First-principles data

compound & symmetry & case & functional & remark & result \\
\hline
4H-SiC & P63mc & Si on C's site next to interstitial O, 4H polytype, charge +2, C1 symmetry, local vibrational mode: the 4th highest of 5, mostly of atoms other than the defect's O and Si, in a phonon gap & r2SCAN & its lab check passed, but had no case like this & Δω$_{harm}$ (²⁸Si→³⁰Si at defect Si) -1.3 cm^-1; isotopic shift Δω in the harmonic approximation (¹³C relative to ¹²C at a site 2.04 Å from the Si of the defect) -16.5 cm^-1 \\
Si & - & defect pair of a substitutional boron atom and iron at an interstitial site (B$_{Si}$–Fe$_{i}$), charge 0, C3v symmetry, local vibrational mode: the 2nd highest of 2 found about its light atoms, 2-fold degenerate & r2SCAN & further local modes may be missing & ¹¹B→¹⁰B isotope shift of the harmonic frequency for the defect's B atom 19.4 cm^-1 \\